## ZrNbFe2Co2Ga2 in P-4m2, (111) surface
r2SCAN+rVV10 results
surface formation energy: 2.55 J/m2

## Ti3V2O8 in P42/nnm
r2SCAN+U results
shear modulus μ: 85 GPa
elastic modulus: 215 GPa